First-principles data

According to HSE06, the (110) surface of Mg4TiPt5 [P4/mmm] (8.3 Å film) (remark: doubtful: it includes the strain energy of another functional's geometry) has a surface energy of 1.51 J/m2.

According to SOGGA, a (100)-oriented surface of tetragonal Ni3Fe [P4/nmm] (3.7 Å film) (remark: doubtful: it includes the strain energy of another functional's geometry) has a surface energy of 2.84 J/m2.

According to PBEsol, a (001)-oriented surface of orthorhombic KGaH2 [Cmcm] (9.0 Å film) has a surface energy of 0.55 J/m2.

At the r2SCAN+rVV10 level, a (110)-oriented surface of cubic Cs2RbAsF6 [Fm-3m] (10.0 Å film) shows a surface energy of 0.36 J/m2.

According to MACE-MPA-0+D3(BJ) (machine-learned potential), a (100)-oriented surface of monoclinic Ga5P2As2Sb [C2] (13.4 Å film) has a surface energy of 1.10 J/m2.

At the PBEsol level, a (110)-oriented surface of monoclinic SrRh2As2 [P2_1/c] (7.8 Å film) shows a surface energy of 0.84 J/m2.

According to LDA, a (110)-oriented surface of tetragonal HfTi2C2N [I4mm] (8.8 Å film) (remark: doubtful: it includes the strain energy of another functional's geometry) has a surface energy of 1.74 J/m2.

According to r2SCAN, the (110) surface of Al2GeTe [I-42d] (10.5 Å film) has a surface energy of 0.69 J/m2.

At the PBEsol level, a (010)-oriented surface of monoclinic FeSbSe [P2_1/c] (6.0 Å film) shows a surface energy of 1.13 J/m2.

At the r2SCAN+rVV10 level, a (100)-oriented surface of tetragonal YAgSe2 [P-42_1m] (9.9 Å film) (remark: doubtful: it includes the strain energy of another functional's geometry) shows a surface energy of 0.73 J/m2.

At the r2SCAN level, a (10-10)-oriented surface of hexagonal Ti2Ge [P6_3/mmc] (11.6 Å film) shows a surface energy of 2.18 J/m2.

According to MACE-MPA-0 (machine-learned potential), a (100)-oriented surface of tetragonal Li2MgTiO4 [I-4m2] (10.1 Å film) has a surface energy of 0.63 J/m2.

At the MEAM (force field) level, a (110)-oriented surface of tetragonal Mn4Co3Ni [P4/mmm] (4.0 Å film) shows a surface energy of 1.46 J/m2.

According to PBEsol, a (110)-oriented surface of tetragonal AgCu3 [P4/mmm] (9.5 Å film) has a surface energy of 1.45 J/m2.

At the r2SCAN level, a (100)-oriented surface of orthorhombic UBN [Cmcm] (5.3 Å film) shows a surface energy of 2.65 J/m2.

According to PBEsol, a (11-20)-oriented surface of rhombohedral La3ZnN [R-3c] (14.1 Å film) has a surface energy of 1.00 J/m2.

At the HSE03 level, the (10-10) surface of hcp Ba [P63/mmc] (3.8 Å film) (remark: doubtful: it includes the strain energy of another functional's geometry) shows a surface energy of 0.37 J/m2.

At the PBEsol level, the (11-20) surface of CoNi3 [P-6m2] (7.4 Å film) shows a surface energy of 2.81 J/m2.

At the vdW-DF-C09 level, a (010)-oriented surface of monoclinic Au2Ag7Ga2 [C2/m] (12.0 Å film) (remark: doubtful: it includes the strain energy of another functional's geometry) shows a surface energy of 1.61 J/m2.

At the r2SCAN+D3(BJ)-ATM level, a (110)-oriented surface of tetragonal Y2ScCu3 [P4/mmm] (9.5 Å film) shows a surface energy of 1.37 J/m2.

At the PET-MAD-S 1.6 (machine-learned potential) level, a (110)-oriented surface of tetragonal Zr4NbZn5 [P4/mmm] (9.5 Å film) shows a surface energy of 1.84 J/m2.

According to PBEsol, a (110)-oriented surface of tetragonal Cs5HF4 [I4/m] (6.7 Å film) has a surface energy of 0.20 J/m2.

At the r2SCAN level, a (010)-oriented surface of monoclinic La2RhGa [P2_1/m] (5.9 Å film) shows a surface energy of 0.94 J/m2.

At the PBEsol level, the (001) surface of V7W2Mo2 [C2/m] (17.1 Å film) shows a surface energy of 3.17 J/m2.

According to r2SCAN+SOC, a (10-10)-oriented surface of hexagonal Zr3Ti3SiAs2 [P-62m] (12.0 Å film) (remark: doubtful: it includes the strain energy of another functional's geometry) has a surface energy of 1.97 J/m2.

At the LDA+U level, a (100)-oriented surface of tetragonal UCuPO [P4/nmm] (5.6 Å film) (remark: doubtful: it includes the strain energy of another functional's geometry) shows a surface energy of 1.78 J/m2.

At the HSE06 level, a (11-20)-oriented surface of rhombohedral SrNiCu2 [R-3m] (6.2 Å film) (remark: doubtful: it includes the strain energy of another functional's geometry) shows a surface energy of 1.03 J/m2.

At the PET-OMat-S (machine-learned potential) level, a (10-10)-oriented surface of hexagonal Y2Fe3Si [P6_3/mmc] (8.8 Å film) shows a surface energy of 1.21 J/m2.

According to HSE06, a (001)-oriented surface of monoclinic Ti2V3C4 [C2/m] (12.7 Å film) (remark: doubtful: it includes the strain energy of another functional's geometry) has a surface energy of 2.42 J/m2.

According to PBEsol, a (001)-oriented surface of tetragonal Co2Pt2Ni3 [I4/mmm] (12.2 Å film) has a surface energy of 1.90 J/m2.

At the PET-OMAD-S (machine-learned potential) level, a (10-10)-oriented surface of hexagonal Y3CuAl3Ge2 [P-62m] (6.0 Å film) shows a surface energy of 1.22 J/m2.

At the HSE06 level, a (0001)-oriented surface of rhombohedral Co3Ga2Al2 [R-3m] (12.8 Å film) (remark: doubtful: it includes the strain energy of another functional's geometry) shows a surface energy of 1.55 J/m2.